Compound, Space group, Method, Magnetic moment per atom [μB per atom]
HgAl2Te4, I-4, r²SCAN+rVV10, 0.00
CrFeCsO4, P6_3, GGA-PBE, 0.43
GaInCs2H4, P2_1/m, r²SCAN, 0.00
VTl2I4, Pbam, GGA-PBE, 0.43
V2SrBa2O8, P2_1/m, r²SCAN, 0.00
VKTe2, R-3m, GGA-PBE, 0.50
Fe4CoLiO8, Cm, r²SCAN+U, 1.00
ordered Mg1.5Cd1.5Bi2, P3m1, r²SCAN, 0.00
Os9Ca2B6, P6/mmm, GGA-PBE, 0.00
LaCuMgS3, Cmcm, HSEsol, 0.00
NiWSi, Cmcm, r²SCAN, 0.00
RaCoCrO4, Cc, r²SCAN, 0.14
Ca2BaF6, P-3m1, HSE, 0.00
Mo3Mn2O8, R3m, r²SCAN+U+rVV10, 0.00
Hg2O, P6122, r²SCAN+rVV10, 0.00
Au3Lu5K2O10, R3m, r²SCAN+rVV10, 0.00